Simulation summary

harmonic transition-state theory on RPBE//rev-vdW-DF2 run on the reaction Ru(hfac)* → Ru* + hfac* on Ru(0001), hfac: hexafluoroacetylacetonate (remark: an earlier saddle may be higher) finished: log10 of the forward rate constant in s⁻¹ (200 °C) = 10.8, log10 of the forward rate constant in s⁻¹ (300 °C) = 11.2, log10 of the forward rate constant in s⁻¹ (400 °C) = 11.4, log10 of the backward rate constant in s⁻¹ (300 °C, per site at unit coverages) = 9.3
harmonic transition-state theory on r2SCAN+rVV10//rev-vdW-DF2 run on SiH2N(CH3)2(a) → N(CH3)2(a) + SiH2(a) on the molybdenum (321) surface (remark: the same calculation in rev-vdW-DF2 missed its lab check on barriers) finished: log10 of the forward rate constant in s⁻¹ (200 °C) = 9.5, log10 of the forward rate constant in s⁻¹ (300 °C) = 10.3, log10 of the forward rate constant in s⁻¹ (400 °C) = 10.8, log10 of the backward rate constant in s⁻¹ (300 °C, per site at unit coverages) = 1.9